[r2SCAN with HSE06 band edges] La2WO6 in Pmn21, N on O's site, site 2a at 0 0.45 0.54, in the growth that favours it most: E_f(q = +3, E_F = E_VBM) = -2.48 eV, E_f(q = +2, E_F = E_VBM) = -1.53 eV, E_f(q = -1, E_F = E_VBM) = 3.90 eV
[r2SCAN with HSE06 band edges] MgAl2SiN4 in I-42m, B on Si's site, in the growth that favours it most (remark: further charges may be stable): formation energy ΔE_f with the Fermi level at the center of the bandgap = 2.48 eV